Calculated properties

| crystal | symmetry | case | method | remark | enthalpy of formation [eV atom⁻¹] |
|---|---|---|---|---|---|
| AsS<sub>2</sub> | P-3m1 | - | r²SCAN+D3(BJ) | - | -0.1 |
| SrCaNI | P-3m1 | P3m1 order with 50% unlike pairs | PBEsol+D3 | doubtful: it includes the strain energy of another functional's geometry | -1.6 |
| CaTiN<sub>2</sub> | I4<sub>1</sub>/amd | - | MS0 | doubtful: it includes the strain energy of another functional's geometry | -1.3 |
| Ti<sub>5</sub>Pb | Cmmm | - | DFT-PBEsol | - | -0.1 |
| WVS4 | Cm | - | rev-vdW-DF2 | - | -1.0 |
| Zr<sub>3</sub>Pb<sub>3</sub>C<sub>4</sub>Ge<sub>2</sub> | Pmm2 | - | DFT (r2SCAN) | doubtful: it includes the strain energy of another functional's geometry | 0.6 |
| ZrAl3-type MnPd<sub>3</sub> | - | - | DFT (r2SCAN) | not the ground state | -0.4 |
| Al<sub>3</sub>Se<sub>2</sub>S | C2/c | - | SG4 | doubtful: it includes the strain energy of another functional's geometry | -0.4 |
| Sc9In2GaN3 | P-3m1 | - | DFT-PBEsol | - | -1.2 |
| BaLa2Nb2O9 | I4/mmm | - | vdW-DF | doubtful: it includes the strain energy of another functional's geometry | -3.4 |
| Y<sub>3</sub>RuGa<sub>3</sub>Ge<sub>2</sub> | P-62m | - | PET-MAD-S 1.6 (machine-learned potential) | - | -0.8 |
| Pt<sub>3</sub>In<sub>7</sub> | Im-3m | - | OFR2 | doubtful: it includes the strain energy of another functional's geometry | -0.5 |